LDA gives the point defect Ge_Al in full-Heusler Co2FeAl (on 1 of 8 sublattice sites) a net spin magnetization integrated over the cell of 39.48 μB and a highest spin magnetic moment among all atomic sites of 2.639 μB.
GGA-PBEsol gives the point defect In_Pb in PbClBr (space group No. 62) (on 1 of 8 sublattice sites) a net spin magnetization integrated over the cell of 1 μB and a highest spin magnetic moment among all atomic sites of 0.353 μB.